First-principles data

Within r²SCAN, a neutral Sr interstitial in rock-salt SrS (space group Fm-3m) (32-atom cell) is found to have a maximum host-atom displacement of 0.433 angstrom.

Pt at the Ge position in monoclinic In2Ge2O7 (1 in 6) was studied in LDA (remark: doubtful: it includes the strain energy of another functional's geometry), where its ΔE_sub equals 6.00 eV.

Hg substituting for Cd (site 1 of 2) in Cd2Zn5Te7 (space group R3m) (1 in 6) was studied in HISS, where its calculated max. energy gap near EF equals 2.007 eV and its calculated gap between the highest occupied and lowest unoccupied levels equals 2.007 eV.

Hf at the Ti position (11-fold site) in Ti2As (space group P31m) (1 in 18) was studied in OFR2 (remark: doubtful: it includes the strain energy of another functional's geometry), where its ΔE_sub equals -0.06 eV.